Computed values

Calculations on cubic RbGaO2 (Fd-3m) (under biaxial strain of -1% in the (001) plane) with GGA-PBEsol yield an electron band mass of 0.31 m₀.
Calculations on trigonal Ca3SnCl8 (P3m1) with LDA yield an electron band mass of 0.60 m₀.
With GGA-PBE, we obtain for monoclinic SnSi3CGe3 (Cm) (under biaxial strain of -2.25% in the (001) plane, other dimensions fixed) (remark: doubtful: the gap is so narrow that the bands may be inverted) an electron band mass of 0.23 m₀.
Calculations on monoclinic ordered W0.5Mo0.5Te2 (C2/m) (+0.75% axial strain in the [010] direction) with rev-vdW-DF2 (remark: doubtful) yield an electron band mass of 0.48 m₀.
Calculations on sarcopside-type Ni3P2O8 (P21/c) with GGA-PBEsol (remark: doubtful) yield an electron band mass of 5.44 m₀.
Calculations on monoclinic Mg2GeSiO6 (Cc) with GGA-PBEsol yield an electron band mass of 0.43 m₀.
Calculations on tetragonal CdPbO2 (P4mm) (at 4.5 gigapascals) with rev-vdW-DF2 yield an electron band mass of 0.59 m₀.
With GGA-PBE, we obtain for monoclinic Ti3VO8 (Cm) (remark: doubtful) an electron band mass of 5.06 m₀.
With LDA, we obtain for monoclinic ordered W0.5Mo0.5O3 (P2_1/m) an electron band mass of 0.48 m₀.
With vdW-DF-cx, we obtain for rhombohedral ordered Sn1.5Ge1.5N4 (R3) an electron band mass of 0.14 m₀.
Calculations on monoclinic ScGa2AlN4 (Pm) with revPBE yield an electron band mass of 0.27 m₀.
With optB86b-vdW, we obtain for tetragonal AlNbO4 (aluminum orthoniobate) (P-4m2) (remark: doubtful) an electron band mass of 0.70 m₀.
With mBJ, we obtain for orthorhombic ordered Ge0.5Si0.5O2 (Cmmm) (under biaxial strain of -1% in the (001) plane) an electron band mass of 0.39 m₀.
Calculations on a 2D slab of PbGeO2 with r²SCAN yield an electron band mass of 0.72 m₀.
Calculations on monoclinic MgBiSbSe4 (C2/m) with GGA-PBEsol (remark: doubtful: the differences between the cells may be largely numerical noise or rounding) yield an electron band mass of 0.27 m₀.
With GGA-PBE, we obtain for monoclinic Mg2C2O3Se3 (C2) (remark: doubtful) an electron band mass of 1.81 m₀.